{"compound": "C5H7N3O3", "space_group": "P21/c", "system": "at 2 GPa", "method": "r2SCAN+rVV10", "theoretical minimum direct band gap [eV]": 2.268}